Task: estimate the band alignment in G0W0 (on r2SCAN's bands) result for a (101) slab of BaS₃ in P-42₁m, tetragonal (remark: about 1.3 eV more on a face of like energy).
Answer: G0W0 ionization potential 5.66 eV and one-shot GW electron affinity at the most stable facet 2.63 eV

Task: estimate the the study of adsorption in HSE06 (starting from r2SCAN's structures) result for a (010) slab of wurtz-stannite Cu₂MgSiSe₄.
Answer: E_ads(H) from HSE06 1.48 eV

Q: What does DFT (r2SCAN) give for Pd₃Au₁₃ in C2/m, monoclinic?
A: The crystallographic density D_x is 17.58 g/cc, the signed distance to the hull of all other phases (positive above) is 0 meV atom⁻¹, the E_coh is 3.59 eV per atom and the D(E_F) is 0.28 per eV per atom.

Q: What does DFT (r2SCAN) give for a neutral N vacancy in Mg4TiN4 in Cmcm?
A: The change in total supercell magnetisation on introducing a vacancy is 1 μ_B.

Q: What does DFT (r2SCAN) give for CrSe₂ in P-3m1, trigonal?
A: The crystallographic density D_x is 5.57 g/cc, the signed distance to the hull of all other phases (positive above) is 53 meV atom⁻¹, the E_coh is 3.49 eV per atom and the D(E_F) is 0.51 per eV per atom.

Q: What does DFT (r2SCAN) give for alpha-PbO2-type SnO2 in Pbcn?
A: The formation energy per atom is -1.85 eV per atom.
In experiments on SnO2 (rutile, P42/mnm), the formation enthalpy is -138.8 kcal/mol.

Task: estimate the the study of doping limits (r2SCAN+rVV10, against HSE06's band edges) result for BaYCuTe3 in Cmcm.
Answer: E_C − E_F at the n-type doping limit 0.32 eV and p-type pinning energy relative to the VBM -0.34 eV

Q: What does r2SCAN+rVV10 give for a (0001) slab of La₂RhSi in R3m, rhombohedral?
A: The surface energy per unit area is 0.47 J/m2.

Q: What does DFT (r2SCAN) give for Sr₂InReO₆ in P2₁/c, monoclinic?
A: The bulk modulus B is 162 GPa.

Task: estimate the DFT (r2SCAN) result for a (10-12) slab of Sc₃P₂Se in P-3m1, trigonal.
Answer: r2SCAN E_ads(NH₃, molecular) -1.06 eV

Task: estimate the HSEsol result for SnTe in F-43m.
Answer: computed bandgap energy 0.14 eV
Experimentally, SnTe (rock salt) has a band gap of 0.18 eV (300 K, direct).

Task: estimate the hybrid DFT (HSE06) result for K₃GdBr₆ in C2, monoclinic.
Answer: computed bandgap energy 5.55 eV

Task: estimate the r2SCAN+rVV10 result for In₇Te₁₀ in R32, rhombohedral.
Answer: bulk modulus B 20 GPa

Task: estimate the DFT (r2SCAN) result for Y₂MgO in R-3m, rhombohedral.
Answer: magnetic moment per atom 0.00 μB/atom

Task: estimate the DFT (r2SCAN) result for V_Ca⁰ in Ca₅Ag₃ in I4/mcm, tetragonal (Ca-rich chemical potentials).
Answer: defect formation enthalpy ΔH_f 1.11 eV

Task: estimate the r2SCAN+U+rVV10 result for Ti₅Sn₅O₁₄ in P1, triclinic.
Answer: bulk modulus B 62 GPa